DFT results

formula	system	functional	remark	sole stable charge state within the In0.5Ga0.5As band gap [e]
a Ga dangling bond (backed by three As) with added F near the interface of Al2O3 on In0.5Ga0.5As(110)	1.1 Å into the In0.5Ga0.5As from interface 1, the upper (110) face of In0.5Ga0.5As against Al2O3	HISS	one site in one model; shallow levels aren't counted; a lower structure may be missing; the passivant also bonds to other atoms	0.00